Computed values

| Crystal | Space group | System | Theory | Result | measured |
|---|---|---|---|---|---|
| ordered Ga0.75Al0.25As | Cm, monoclinic | ε_biax = -3% in the (010) plane | DFT (LDA) | unit cell dimension a 14.33 angstrom; b 4.065 angstrom; lattice constant c 6.664 angstrom; mass per unit volume 5.176 g/cm3; mean distance to the closest neighbouring atom 2.396 angstrom; distance from gallium to the closest atom in its first coordination shell 2.397 angstrom | - |
| Mo3S8Ta | P-6m2, hexagonal | ε_biax = +4.5% in the (0001) plane | PBE+D3(BJ) | unit cell dimension a 3.332 angstrom; lattice constant c 23.74 angstrom; mass per unit volume 5.277 g/cm3; mean distance to the closest neighbouring atom 2.451 angstrom; distance from molybdenum to the closest atom in its first coordination shell 2.443 angstrom; longest Mo–X distance (X = first-shell neighbor) 2.445 angstrom | - |
| Ba4HfO6 | R-3c, rhombohedral | +0.5% strain applied along the [0001] axis | DFT-PBEsol | unit cell dimension a 10.31 angstrom; lattice constant c 12.91 angstrom; mass per unit volume 6.908 g/cm3; mean distance to the closest neighbouring atom 2.348 angstrom; distance from hafnium to the closest atom in its first coordination shell 2.116 angstrom; longest Hf–X distance (X = first-shell neighbor) 2.116 angstrom | - |
| MgO2Pb | Amm2, orthorhombic | ε_biax = -1.5% in the (010) plane | DFT-PBEsol | unit cell dimension a 3.028 angstrom; b 3.074 angstrom; lattice constant c 11.84 angstrom; mass per unit volume 7.945 g/cm3; mean distance to the closest neighbouring atom 2.135 angstrom; distance from oxygen to the closest atom in its first coordination shell 1.993 angstrom | - |
| In2AlSb3 | Imm2 | - | DFT-PBEsol | unit cell dimension a 4.520 angstrom; b 13.55 angstrom; lattice constant c 6.395 angstrom; mass per unit volume 5.272 g/cm3; mean distance to the closest neighbouring atom 2.717 angstrom | - |
| ErFe4Si2 | Pnnm, orthorhombic | - | DFT-PBE | unit cell dimension a 6.774 angstrom; b 14.54 angstrom; lattice constant c 3.807 angstrom | - |
| Mo2N2TaW | P2_1/m, monoclinic | -3% strain applied along the [100] axis | DFT-PBEsol | unit cell dimension a 5.906 angstrom; b 3.084 angstrom; lattice constant c 7.803 angstrom; mass per unit volume 13.66 g/cm3; mean distance to the closest neighbouring atom 2.140 angstrom; distance from tungsten to the closest atom in its first coordination shell 2.142 angstrom | - |
| AgAu2HfZr5 | Fmm2, orthorhombic | ε_biax = +1.5% in the (001) plane | DFT-r2SCAN | unit cell dimension a 4.700 angstrom; b 14.07 angstrom; lattice constant c 11.55 angstrom; mass per unit volume 9.882 g/cm3; mean distance to the closest neighbouring atom 2.957 angstrom; distance from silver to the closest atom in its first coordination shell 2.963 angstrom | - |
| Mo3ReS8 | Pmm2, orthorhombic | ε_biax = +1.6% in the (010) plane | r2SCAN+D3(BJ) | unit cell dimension a 3.214 angstrom; b 12.19 angstrom; lattice constant c 5.589 angstrom; mass per unit volume 5.542 g/cm3; mean distance to the closest neighbouring atom 2.397 angstrom; distance from rhenium to the closest atom in its first coordination shell 2.366 angstrom | - |
| Mg2CdHg3O6 | R3 | +2% biaxial strain in the (0001) plane | DFT-PBEsol | unit cell dimension a 6.101 angstrom; lattice constant c 17.17 angstrom; mass per unit volume 7.732 g/cm3; mean distance to the closest neighbouring atom 2.081 angstrom; distance from cadmium to the closest atom in its first coordination shell 2.161 angstrom; longest Cd–X distance (X = first-shell neighbor) 2.249 angstrom | - |
| Cs4CuF8V | I4/mcm, tetragonal | - | PBE+U | unit cell dimension a 6.221 angstrom; lattice constant c 29.42 angstrom | - |
| Al2HfO6Sn | P4/mmm, tetragonal | under 6 GPa pressure | DFT-PBE | unit cell dimension a 3.675 angstrom; lattice constant c 7.434 angstrom; mass per unit volume 7.396 g/cm3; mean distance to the closest neighbouring atom 1.981 angstrom; distance from aluminum to the closest atom in its first coordination shell 1.826 angstrom; longest Al–X distance (X = first-shell neighbor) 1.891 angstrom | - |
| CEuOSi | P3m1, trigonal | - | DFT (LDA) | unit cell dimension a 3.631 angstrom; lattice constant c 5.376 angstrom; mass per unit volume 5.627 g/cm3; mean distance to the closest neighbouring atom 1.972 angstrom | - |
| sulphur (S) | P3_121, trigonal | under 1.5 GPa pressure | PBE+D3(BJ) | unit cell dimension a 4.058 angstrom; lattice constant c 4.447 angstrom; mass per unit volume 2.519 g/cm3; mean distance to the closest neighbouring atom 2.092 angstrom; mean S-site bond distance (CN = 6) 2.854 angstrom | S (rhombic α, Fddd) at ambient pressure: density 2.07 g/cm³ (293 K) |
| N2PV6 | P312, trigonal | - | DFT (LDA) | unit cell dimension a 5.097 angstrom; lattice constant c 4.496 angstrom; mass per unit volume 5.986 g/cm3; mean distance to the closest neighbouring atom 1.998 angstrom | - |
| Hf2NbTi2C5 | Imm2 | +1% biaxial strain in the (001) plane | DFT-r2SCAN | unit cell dimension a 3.206 angstrom; b 4.541 angstrom; lattice constant c 15.78 angstrom; mass per unit volume 8.756 g/cm3; mean distance to the closest neighbouring atom 2.226 angstrom; distance from carbon to the closest atom in its first coordination shell 2.184 angstrom | - |
| BMo2Ni | I-4, tetragonal | - | DFT-PBE | unit cell dimension a 9.133 angstrom; lattice constant c 4.556 angstrom | - |
| B2CoFe2Ni | Pma2, orthorhombic | - | DFT-PBEsol | unit cell dimension a 4.190 angstrom; b 4.944 angstrom; lattice constant c 4.942 angstrom; mass per unit volume 8.141 g/cm3; mean distance to the closest neighbouring atom 2.108 angstrom; distance from nickel to the closest atom in its first coordination shell 2.129 angstrom | - |
| As2I2InTa | Pm, monoclinic | under 1 GPa pressure | PBE+D3(BJ) | unit cell dimension a 6.065 angstrom; b 3.816 angstrom; lattice constant c 6.841 angstrom; mass per unit volume 7.335 g/cm3; mean distance to the closest neighbouring atom 2.701 angstrom; mean In-site bond distance (CN = 3) 2.692 angstrom | - |
| zinc-blende Si0.5Ge0.5 | - | - | DFT-PBEsol | unit cell dimension a 5.538 angstrom; mass per unit volume 3.938 g/cm3; mean distance to the closest neighbouring atom 2.398 angstrom; distance from germanium to the closest atom in its first coordination shell 2.398 angstrom; longest Ge–X distance (X = first-shell neighbor) 2.398 angstrom | - |
| ordered CdSe0.2Te0.8 | R3m, rhombohedral | ε_biax = -1.2% in the (0001) plane | DFT-PBEsol | unit cell dimension a 4.483 angstrom; lattice constant c 56.06 angstrom; mass per unit volume 5.878 g/cm3; mean distance to the closest neighbouring atom 2.745 angstrom; distance from cadmium to the closest atom in its first coordination shell 2.635 angstrom; longest Cd–X distance (X = first-shell neighbor) 2.813 angstrom | - |
| ordered PtGe0.5Si0.5 | P4/mmm, tetragonal | under 8 GPa pressure | DFT-PBE | unit cell dimension a 2.978 angstrom; mass per unit volume 13.56 g/cm3; mean distance to the closest neighbouring atom 2.627 angstrom; mean Pt-site bond distance (CN = 14) 2.884 angstrom | - |
| BaGe2O7Zr | Imma, orthorhombic | - | DFT-PBEsol | unit cell dimension a 6.842 angstrom; b 7.235 angstrom; lattice constant c 10.44 angstrom; mass per unit volume 6.246 g/cm3; mean distance to the closest neighbouring atom 1.984 angstrom | - |
| AsBrZn2 | P2, monoclinic | ε_biax = +0.8% in the (001) plane | PBE+D3(BJ) | unit cell dimension a 7.101 angstrom; b 4.142 angstrom; lattice constant c 9.348 angstrom; mass per unit volume 5.175 g/cm3; mean distance to the closest neighbouring atom 2.421 angstrom; distance from arsenic to the closest atom in its first coordination shell 2.378 angstrom | - |